DFT results

ScAlCO (R-3m), n-type conduction by HSE06+SOC -> highest power factor over relaxation time (300 K) 20 ×10¹⁰ W/(m K² s), highest power factor over relaxation time (600 K) 44 ×10¹⁰ W/(m K² s), highest power factor over relaxation time (900 K) 66 ×10¹⁰ W/(m K² s)
CuAu-ordered CuInS2 (P-4m2) by r2SCAN -> band gap's slope at 300 K -0.10 meV/K, band gap's zero point shift -54 meV, band gap's shift at 300 K -62 meV, band gap's change from 0 to 300 K -8 meV, mean electronic permittivity 9.10; vs lab value: CuInS2 (chalcopyrite, I-42d): electronic permittivity = 6.3 (from refractive index squared)
InGaSeS2 (Cmc2_1), 600 K by r²SCAN+rVV10 -> lattice thermal conductivity 2.2 W/(m K), isotopically pure lattice thermal conductivity 2.2 W/(m K), lattice thermal conductivity in 100 nm grains 1.5 W/(m K), lattice thermal diffusivity 1.3 mm²/s, isochoric heat capacity 1.74 MJ/(m³ K), heat capacity weighted anharmonic linewidth percent of frequency 4.4
Cu2MgSiS4 (I-42m) by r2SCAN -> elastic constant (C11) 113 GPa, elastic constant (C12) 72.5 GPa, elastic constant (C13) 66.3 GPa, elastic constant (C33) 101 GPa, elastic constant (C44) 44.1 GPa, elastic constant (C66) 43.3 GPa
Al2VO(BO3)2 (R32) by r²SCAN+U and HSE06 (remark: signs depend on the cell's orientation) -> piezoelectric strain coefficient (d11) -1.2 pC/N, piezoelectric strain coefficient (d14) 0.6 pC/N
K2Mg(NH2)4 (P2_1/c), hole-type charge carriers by r²SCAN+SOC (remark: The holes are so heavy that they may hop rather than move in bands, which the calculation assumes) -> Seebeck coefficient at 900 K (doping 1e+18 per cm³) 816 μV/K, Seebeck coefficient at 900 K (doping 1e+19 per cm³) 617 μV/K, Seebeck coefficient at 900 K (doping 1e+20 per cm³) 418 μV/K, Seebeck coefficient at 900 K (doping 1e+21 per cm³) 215 μV/K
CaIn2P2 (P6_3/mmc) by r2SCAN -> rms displacement at 298 K (Ca, c) 0.105 Å, rms displacement at 298 K (Ca, perpendicular to c) 0.097 Å, rms displacement at 298 K (In, c) 0.091 Å, rms displacement at 298 K (In, perpendicular to c) 0.097 Å, rms displacement at 298 K (P, c) 0.096 Å, rms displacement at 298 K (P, perpendicular to c) 0.084 Å
LaInO3 (P6_3/mmc) by r2SCAN -> static dielectric constant 19.3; vs lab value: LaInO3 (perovskite, Pnma): static permittivity = 39
HoAgTe2 (P-42_1m) by r²SCAN and r²SCAN+rVV10 -> highest polar longitudinal frequency 169 cm-1
HoP5 (P2_1/m), 300 K by r2SCAN -> cubic forces at classical thermal displacements percent of harmonic 16, four phonon percent of heat carrying phonons scattering 3, tunnelling percent of conductivity 1
RhPS4 (P-1), 300 K by r²SCAN+rVV10 -> cubic forces at classical thermal displacements percent of harmonic 15, four phonon percent of heat carrying phonons scattering 7, tunnelling percent of conductivity 1
zircon DyVO4 by r2SCAN -> rms displacement at 298 K (Dy, c) 0.062 Å, rms displacement at 298 K (Dy, perpendicular to c) 0.070 Å, rms displacement at 298 K (V, c) 0.058 Å, rms displacement at 298 K (V, perpendicular to c) 0.069 Å, rms displacement at 298 K (O, c) 0.085 Å, rms displacement at 298 K (O, perpendicular to c) 0.099 Å
BaBiNbO6 (P-31c), electrons by r²SCAN+SOC -> highest power factor over relaxation time (300 K) 9.0 ×10¹⁰ W/(m K² s), highest power factor over relaxation time (600 K) 18 ×10¹⁰ W/(m K² s), highest power factor over relaxation time (900 K) 25 ×10¹⁰ W/(m K² s)
Mg3Si9B36C (R3m) by r2SCAN -> highest polar longitudinal frequency 1092 cm-1
Y3Mg7Ru (P6_3/mmc) by r2SCAN -> plasma energy (a) 2.9 eV, plasma energy (c) 3.2 eV
Mg2MnSnO6 (R3) by r²SCAN+U and HSE06 -> elastic constant (C11) 337 GPa, elastic constant (C12) 125 GPa, elastic constant (C13) 118 GPa, elastic constant (C33) 308 GPa, elastic constant (C44) 116 GPa, elastic constant (C14) -0.2 GPa